At the rev-vdW-DF2 level, the band of the Si-O stretch of OH bonded to Si (mixed with the wag of SiH2 bonded to N and O; the lower in wavenumber of 2 such; 2 modes per cell) at the reacting site after the step O-SiMe3* + SiH2(NEt2)2 → O-SiH2(NEt2)* + SiMe3(NEt2) (earlier: SiMe3(NMe2) binds at O-H and loses NMe2 as HNMe2) on Q³ α-cristobalite SiO2(101) surface (4.9 SiOH nm⁻²) (1.6 nm² surface cell) (remark: such values missed their lab check in r2SCAN+rVV10; the product may have lower forms) shows an intensity-weighted centroid of the harmonic frequencies of 883 1/cm.